Simulation summary

With strained cells' stresses (r2SCAN+rVV10), we obtain for Ge2TeS2 (Cc) (temperature: 600, bands: hse06, carriers: holes, doping: 19) a longitudinal elastic stiffness given to AMSET of 14 GPa.

Calculations on CdAlBiTe (#160) with strained cells' stresses (r2SCAN+rVV10) yield a longitudinal elastic stiffness given to AMSET of 70 GPa.

Calculations on BeZnGe2As4 (#82) with strained cells' stresses (r2SCAN) yield a longitudinal elastic stiffness given to AMSET of 144 GPa.

With strained cells' stresses (r2SCAN), we obtain for AgGaGe2Se6 (#9) a longitudinal elastic stiffness given to AMSET of 40 GPa.

Calculations on Sr2CaBN3 (#123) with strained cells' stresses (r2SCAN) yield a longitudinal elastic stiffness given to AMSET of 112 GPa.

With strained cells' stresses (r2SCAN), we obtain for stannite Cu2ZnSiTe4 a longitudinal elastic stiffness given to AMSET of 94 GPa.

With strained cells' stresses (r2SCAN+rVV10), we obtain for ordered AgIn0.5Ga0.5S2 (#82) a longitudinal elastic stiffness given to AMSET of 87 GPa.

Calculations on AgGaTeS (#9) with strained cells' stresses (r2SCAN+rVV10) yield a longitudinal elastic stiffness given to AMSET of 82 GPa.

Calculations on MgZn4Se5 (I-4) (temperature: 600, bands: hse06, carriers: electrons, doping: 19) with strained cells' stresses (r2SCAN) yield a longitudinal elastic stiffness given to AMSET of 97 GPa.

With strained cells' stresses (r2SCAN+rVV10), we obtain for Na2MgGeTe4 (I-42m) a longitudinal elastic stiffness given to AMSET of 36 GPa.

With strained cells' stresses (r2SCAN+rVV10), we obtain for AgInGeSe4 (#82) a longitudinal elastic stiffness given to AMSET of 62 GPa.

Calculations on ordered MgSe0.2S0.8 (#87) (temperature: 600, bands: hse06, carriers: electrons, doping: 19) with strained cells' stresses (r2SCAN+rVV10) yield a longitudinal elastic stiffness given to AMSET of 153 GPa.

Calculations on chalcopyrite lithium gallium ditelluride (#122) with strained cells' stresses (r2SCAN) yield a longitudinal elastic stiffness given to AMSET of 49 GPa.

With strained cells' stresses (r2SCAN+rVV10), we obtain for ZnInAsSe (#31) (temperature: 600, bands: hse06, carriers: holes, doping: 19) a longitudinal elastic stiffness given to AMSET of 99 GPa.

With strained cells' stresses (r2SCAN+rVV10), we obtain for In2Te2S (#9) (temperature: 600, bands: hse06, carriers: electrons, doping: 19) a longitudinal elastic stiffness given to AMSET of 39 GPa.

With strained cells' stresses (r2SCAN), we obtain for Cu2Ga2TeS3 (C2) a longitudinal elastic stiffness given to AMSET of 122 GPa.

Calculations on chalcopyrite copper gallium ditelluride (temperature: 600, bands: hse06, carriers: holes, doping: 19) with strained cells' stresses (r2SCAN) yield a longitudinal elastic stiffness given to AMSET of 92 GPa.

Calculations on ZrSnO4 (#13) (temperature: 900, bands: hse06, carriers: electrons, doping: 19) with strained cells' stresses (r2SCAN) yield a longitudinal elastic stiffness given to AMSET of 288 GPa.

Calculations on ordered Mg0.5Zn0.5S (#33) (temperature: 900, bands: hse06, carriers: electrons, doping: 19) with strained cells' stresses (r2SCAN) yield a longitudinal elastic stiffness given to AMSET of 103 GPa.

With strained cells' stresses (r2SCAN+rVV10), we obtain for ordered CsTe0.5Se1.5 (#14) a longitudinal elastic stiffness given to AMSET of 18 GPa.

Calculations on Mg2CdTeSe2 (#36) with strained cells' stresses (r2SCAN+rVV10) yield a longitudinal elastic stiffness given to AMSET of 67 GPa.

With strained cells' stresses (r2SCAN), we obtain for Ge3P4 (#121) (temperature: 600, bands: hse06, carriers: electrons, doping: 19) a longitudinal elastic stiffness given to AMSET of 118 GPa.

With strained cells' stresses (r2SCAN), we obtain for Cu2SiS3 (Cmc21) a longitudinal elastic stiffness given to AMSET of 142 GPa.

Calculations on ordered Cs1.5Na0.5S (#72) with strained cells' stresses (r2SCAN+rVV10) yield a longitudinal elastic stiffness given to AMSET of 28 GPa.

Calculations on Sc3InSe6 (R3) with strained cells' stresses (r2SCAN) yield a longitudinal elastic stiffness given to AMSET of 108 GPa.

With strained cells' stresses (r2SCAN), we obtain for CaBiO3 (#146) a longitudinal elastic stiffness given to AMSET of 167 GPa.

Calculations on Cd3Se2S (#9) with strained cells' stresses (r2SCAN+rVV10) yield a longitudinal elastic stiffness given to AMSET of 77 GPa.

With strained cells' stresses (r2SCAN+rVV10), we obtain for pyrite-type MgSe2 (Pa-3) a longitudinal elastic stiffness given to AMSET of 104 GPa.

Calculations on chalcopyrite-type zinc germanium diphosphide (temperature: 300, bands: hse06, carriers: holes, doping: 19) with strained cells' stresses (r2SCAN) yield a longitudinal elastic stiffness given to AMSET of 158 GPa.

Calculations on Ag2InAlSe4 (I-4) with strained cells' stresses (r2SCAN) yield a longitudinal elastic stiffness given to AMSET of 75 GPa.

Calculations on Ag2MgSiSe3S (#8) with strained cells' stresses (r2SCAN) yield a longitudinal elastic stiffness given to AMSET of 77 GPa.

With strained cells' stresses (r2SCAN+rVV10), we obtain for Sr2CuGaO3S (P4/nmm) a longitudinal elastic stiffness given to AMSET of 190 GPa.